Task: estimate the r2SCAN result for Sn solute in titanium nitride in Fm-3m (rich limits from the elemental reference phases or the onset of spontaneous vacancy formation, neglecting secondary compound phases) (remark: this method missed its lab check).
Answer: equilibrium activation energy of diffusion by N vacancies, from its most stable site (Ti-rich) 5.68 eV and equilibrium activation energy of diffusion by N vacancies, from its most stable site (N-rich) 12.33 eV